| formula | method | remark | net magnetic moment [μB/atom] |
|---|---|---|---|
| cubic Laves phase ZrCr2 | B3LYP | in its own antiferromagnetic order | 0.00 |